How well do first-principles methods describe NaZnAs (P4/nmm)?

Lattice constant a
- expt.: 4.176 Å (C38)
- calculated, r2SCAN: 4.139 Å
- calculated, PBEsol: 4.121 Å

Lattice constant c
- expt.: 7.088 Å (C38)
- calculated, r2SCAN: 7.03 Å
- calculated, PBEsol: 7.051 Å